First-principles data

r²SCAN predicts that rhombohedral Ca2LaNbO6 [R3] has a distance to the next valence band of 0.02 eV.
r²SCAN predicts that RbK(NO3)2 [C2/c] has a distance to the next valence band of 0.03 eV.
r²SCAN gives orthorhombic Rb4Mg3H10 [Cmce] a distance to the next valence band of 0.00 eV.
r²SCAN gives CaLuF5 [C2/c] a distance to the next valence band of 0.00 eV.
r2SCAN+rVV10 predicts that triclinic dichloroquinacridone [P-1] has a distance to the next valence band of 0.77 eV.
r2SCAN+rVV10 predicts that monoclinic C16H20BrN [P21] has a distance to the next valence band of 0.00 eV.
r²SCAN gives rhombohedral Fr2LiRh3F12 [R-3m] a distance to the next valence band of 0.01 eV.
r2SCAN+rVV10 gives Na2TlLaCl6 [R3] a distance to the next valence band of 0.77 eV.